First-principles data

## HfTiZr₂S₆Se₂ in Cm
DFT (r2SCAN) results
remark: doubtful: it includes the strain energy of another functional's geometry
mixing enthalpy with respect to Pm HfZrS₃Se and Pm TiZrS₃Se: 3.816 meV per atom